Computed values

Cd₃Be₅S₄Se₄ in P3m1, trigonal, under 12 GPa pressure by hybrid DFT (HSE06) => calculated VBM–CBM gap 1.4 eV
strontium vanadium cobalt phosphide (SrVCoP₂) in I4̄m2, tetragonal by DFT (LDA) (remark: doubtful: it includes the strain energy of another functional's geometry) => ΔH_f -0.9 eV atom⁻¹
CsRbAgBi in P21/m by vdW-DF3-opt2 (remark: doubtful: it includes the strain energy of another functional's geometry) => ΔH_f -0.4 eV atom⁻¹
lithium magnesium chloride (Li₂MgCl₄) in Cmmm, orthorhombic by AM05 => electron effective mass m* 0.40 m_e
nickel zinc gallium nitride (Ni₄ZnGaN₂) in P6̄m2, hexagonal by hybrid DFT (HSE06) => mean atomic volume 10 Å³ per atom
RbFeF6 in R-3 by DFT-PBEsol => Debye temperature (elastic) 200.8 K
intermetallic Ti₂Co₄InAl in P4/mmm, tetragonal by DFT (r2SCAN) (remark: doubtful) => mean atomic volume 13 Å³ per atom
vanadium aluminum nitride (V₃AlN) in Cmcm, orthorhombic by DFT-PBEsol => mean atomic volume 12 Å³ per atom
yttrium niobium vanadium oxide (Y₂NbVO₈) in I4̄m2, tetragonal by AK13 => calculated minimum direct band gap 3.926 eV
C28H24N2O4S4 in P-1, at 1 GPa by r²SCAN+D3(BJ) (remark: without LO-TO splitting) => highest Γ-point phonon frequency 3237 cm⁻¹
CrSeBr in C2/m, monoclinic by DFT (LDA) => largest local magnetic moment (spin contribution) 2.964 μB, reciprocal of the direction-averaged inverse hole effective mass 1.766 m_e
rubidium potassium silver phosphide (RbKAgP) in P2₁/m, monoclinic by DFT-PBEsol => mean atomic volume 29 Å³ per atom
Ti2PtSe6 in C2/m, at 3 GPa by DFT (r2SCAN) => DOS within ~0.2 eV of E_F 0.115 states/eV per atom
intermetallic MoRu₃Ni₂ in Amm2, orthorhombic, under uniaxial strain of -1% in the [100] direction by DFT (r2SCAN) => mean atomic volume 13 Å³ per atom
sodium lithium rhodium sulfide (NaLi₂Rh₃S₆) in R3̄, rhombohedral, under uniaxial strain of -0.8% in the [0001] direction by SevenNet-l3i5 (machine-learned potential) => mean atomic volume 17 Å³ per atom
strontium copper oxide (SrCuO₂) in P4/mmm, tetragonal, cell parameters taken from SrAgO₂ by DFT (r2SCAN) => Debye temperature (elastic) 393.3 K
cesium scandium iodide (Cs₂ScI₅) in P4/mmm, tetragonal by hybrid DFT (HSE06) => calculated VBM–CBM gap 3.1 eV
lanthanum aluminum oxide (LaAlO) in P4/nmm, tetragonal by DFT (r2SCAN) => lowest optical phonon frequency at Γ (imaginary shown as negative) 49.99 cm⁻¹
cobalt carbide (Co₂C) in Pnnm, orthorhombic by PBEsol+DMFT => largest lasting magnetic moment of any d shell in the paramagnetic regime 0.216 μB, highest instantaneous on-site magnetic moment of the d electrons 1.452 μB, quasiparticle mass enhancement factor m*/m_b 1.505
C₇H₁₀O₅ in P2₁, monoclinic, under 1.5 GPa pressure by GLLB-SC (remark: doubtful) => reciprocal of the direction-averaged inverse hole effective mass 6.616 m_e
CrCo5Cu2 in I4/mmm by MACE-MPA-0 (machine-learned potential) => bulk modulus 182 GPa
O3-NaCoO₂ in R3̄m, rhombohedral, under uniaxial strain of -0.5% in the [11̄00] direction by WC => energy relative to the unstrained structure 0.197 meV per atom, uniaxial stress σ (positive in tension) -1.360 GPa
Sr₂CoN₂O₈ in C2/m, monoclinic by HLE16 => net spin moment 0.2 μB/atom
intermetallic Fe₆Co₂PdNi in P4mm, tetragonal by EAM (force field) (remark: doubtful: it relaxed to a cell whose proportions differ from the given one's by over 8%) => mean atomic volume 12 Å³ per atom